DFT results

crystal & case & functional & remark & result \\
\hline
non-crystalline In–Ga–Zn oxide with [In]:[Ga]:[Zn] = 2:3:1 & metal with a share of the trapped electrons at an O vacancy holding one H (charge -1; with two electrons trapped on metals) & r²SCAN & such values missed their lab check, which had only other elements; a learned potential made the glass; some sites may ionize in a larger cell; some sites aren't minima in HSE06; some sites include a lasting rearrangement of the glass; most sites are probably less stable than at charge +1 & size of the quadrupole coupling C_Q of ¹¹⁵In (mean over 26 sites where that is In) 248 MHz; size of the quadrupole coupling C_Q of ¹¹⁵In (lowest of 26 sites where that is In) 95 MHz; size of the quadrupole coupling C_Q of ¹¹⁵In (highest of 26 sites where that is In) 392 MHz; scatter (1σ) of the size of the quadrupole coupling C_Q of ¹¹⁵In (over 26 sites where that is In) 76 MHz; size of the quadrupole coupling C_Q of ¹¹⁵In (mean over the 6 sites where it's bonded to 3 O) 292 MHz; size of the quadrupole coupling C_Q of ¹¹⁵In (mean over the 14 sites where it's bonded to 4 O) 239 MHz \\
amorphous In-Ga oxide (In:Ga = 2:1) & nearest metal to an H on metal at an O vacancy holding two H (charge 0) & HSE06 on r²SCAN geometries & such values missed their lab check, which had only other elements; a learned potential made the glass; some sites aren't minima in HSE06; some sites include a lasting rearrangement of the glass & size of the quadrupole coupling C_Q of ¹¹⁵In (mean over 7 sites where that is In) 199 MHz; size of the quadrupole coupling C_Q of ¹¹⁵In (lowest of 7 sites where that is In) 120 MHz; size of the quadrupole coupling C_Q of ¹¹⁵In (highest of 7 sites where that is In) 439 MHz; scatter (1σ) of the size of the quadrupole coupling C_Q of ¹¹⁵In (over 7 sites where that is In) 111 MHz; size of the quadrupole coupling C_Q of ¹¹⁵In (mean over the 3 sites where it's bonded to 4 O and 1 H) 253 MHz; size of the quadrupole coupling C_Q of ¹¹⁵In (mean over the 4 sites where it's bonded to 5 O and 1 H) 159 MHz \\
non-crystalline In–Ga–Zn oxide with [In]:[Ga]:[Zn] = 2:1:2 & nearest metal to an H on metal at an O vacancy holding one H (charge -1; with two electrons trapped on metals) & r²SCAN & such values missed their lab check, which had only other elements; a learned potential made the glass; most sites may ionize in a larger cell; some sites aren't minima in HSE06; some sites include a lasting rearrangement of the glass; most sites are probably less stable than at charge +1 & size of the quadrupole coupling C_Q of ¹¹⁵In (mean over 10 sites where that is In) 274 MHz; size of the quadrupole coupling C_Q of ¹¹⁵In (lowest of 10 sites where that is In) 154 MHz; size of the quadrupole coupling C_Q of ¹¹⁵In (highest of 10 sites where that is In) 501 MHz; scatter (1σ) of the size of the quadrupole coupling C_Q of ¹¹⁵In (over 10 sites where that is In) 111 MHz; size of the quadrupole coupling C_Q of ¹¹⁵In (mean over the 3 sites where it's bonded to 4 O and 1 H) 319 MHz; size of the quadrupole coupling C_Q of ¹¹⁵In (mean over the 7 sites where it's bonded to 5 O and 1 H) 254 MHz \\
amorphous In-Ga-Zn oxide (In:Ga:Zn = 5:1:3) & nearest metal to an H on metal at interstitial H (charge -1) & LAK on r²SCAN geometries & such values missed their lab check, which had only other elements; a learned potential made the glass; some sites include a lasting rearrangement of the glass; most sites probably have a lower form & size of the quadrupole coupling C_Q of ¹¹⁵In (mean over 13 sites where that is In) 219 MHz; size of the quadrupole coupling C_Q of ¹¹⁵In (lowest of 13 sites where that is In) 112 MHz; size of the quadrupole coupling C_Q of ¹¹⁵In (highest of 13 sites where that is In) 358 MHz; scatter (1σ) of the size of the quadrupole coupling C_Q of ¹¹⁵In (over 13 sites where that is In) 83 MHz; size of the quadrupole coupling C_Q of ¹¹⁵In (mean over the 3 sites where it's bonded to 4 O and 1 H) 229 MHz; size of the quadrupole coupling C_Q of ¹¹⁵In (mean over the 8 sites where it's bonded to 5 O and 1 H) 217 MHz \\
amorphous InGaZnO4 & metal with a share of the trapped electrons at interstitial H (charge -1; with two electrons trapped on metals) & LAK on r²SCAN geometries & such values missed their lab check, which had only other elements; a learned potential made the glass; some sites may ionize in a larger cell; some sites aren't minima in HSE06; most sites include a lasting rearrangement of the glass; most sites are probably less stable than at charge +1 & size of the quadrupole coupling C_Q of ¹¹⁵In (mean over 68 sites where that is In) 277 MHz; size of the quadrupole coupling C_Q of ¹¹⁵In (lowest of 68 sites where that is In) 126 MHz; size of the quadrupole coupling C_Q of ¹¹⁵In (highest of 68 sites where that is In) 488 MHz; scatter (1σ) of the size of the quadrupole coupling C_Q of ¹¹⁵In (over 68 sites where that is In) 85 MHz; size of the quadrupole coupling C_Q of ¹¹⁵In (mean over the 19 sites where it's bonded to 3 O) 316 MHz \\
non-crystalline In–Ga–Zn oxide with [In]:[Ga]:[Zn] = 5:1:6 & metal with a share of the trapped electrons at interstitial H (charge -1; with two electrons trapped on metals) & LAK on r²SCAN geometries & such values missed their lab check, which had only other elements; a learned potential made the glass; most sites may ionize in a larger cell; some sites aren't minima in HSE06; most sites include a lasting rearrangement of the glass; most sites are probably less stable than at charge +1 & size of the quadrupole coupling C_Q of ¹¹⁵In (mean over 34 sites where that is In) 301 MHz; size of the quadrupole coupling C_Q of ¹¹⁵In (lowest of 34 sites where that is In) 85 MHz; size of the quadrupole coupling C_Q of ¹¹⁵In (highest of 34 sites where that is In) 539 MHz; scatter (1σ) of the size of the quadrupole coupling C_Q of ¹¹⁵In (over 34 sites where that is In) 88 MHz; size of the quadrupole coupling C_Q of ¹¹⁵In (mean over the 13 sites where it's bonded to 3 O) 311 MHz; size of the quadrupole coupling C_Q of ¹¹⁵In (mean over the 15 sites where it's bonded to 4 O) 299 MHz \\